{"formula": "zinc-blende CSi", "case": "S(C), defect charge +1, spin magnetic moment 1 μB", "xc": "DFT-r2SCAN", "d(S–Si) for the 4 closest Si atoms [Å]": 2.19}